First-principles data

CaSeO3 (space group P21/c) | DFT-LDA | theoretical minimum direct energy gap 4.335 eV
Cs2LuScSe4 (space group R-3m) | SevenNet-0 (machine-learned potential) (remark: without LO-TO splitting) | top zone-centre optical mode 227 cm^-1
Ta8Si (space group I4/mmm) | HSE06 hybrid DFT | theoretical energy band gap 0.00 eV
BeHg2Se2Te (space group P3m1) | DFT (PBEsol) | VRH shear modulus G 19.11 GPa | modulus of elasticity (Hill average) 51.19 GPa | C11 76.91 GPa | C12 36.12 GPa | C13 38.48 GPa | C33 103.6 GPa
Ba2NiAg3Si2 (space group P3m1) | HSEsol+SOC | theoretical energy band gap 0.00 eV
BaZrO3 (space group I4/mcm) | G0W0+BSE | reflectivity at 589 nm 14.39 % | index of refraction n for 589 nm light 2.223
LaZnGa (space group Imm2) | r²SCAN+SOC | volume 22.5 Å³/atom
Hf2Si2CGe3 (space group Cmm2) | DFT-LDA (remark: doubtful: it includes the strain energy of another functional's geometry) | ΔH_f 0.14 eV per atom
MoOs3 (space group Pmmn) | DFT (PBEsol) | Debye temperature (elastic) 472.6 K
FePt2Pd6 (space group C2/m), [001]–[010] shear strain: +4.5% | DFT-LDA | near-Fermi-level density of states (DOS, window half-width ≈ 0.2 eV) 1.137 states/eV per atom | spin polarization around the Fermi energy -5.07 % | largest atomic spin magnetic moment 3.201 μB
NbAlMo6 (space group P4/mmm), (001) biaxial strain, ε = +3% | DFT (PBEsol) | near-Fermi-level density of states (DOS, window half-width ≈ 0.2 eV) 0.978 states/eV per atom | ΔE vs. the undeformed cell 30.12 meV atom⁻¹ | half-trace of the in-plane stress tensor (compression negative) 9.967 GPa
FePtNi4 (space group C2/m) | r2SCAN meta-GGA (remark: doubtful: it includes the strain energy of another functional's geometry) | ΔH_f -0.14 eV per atom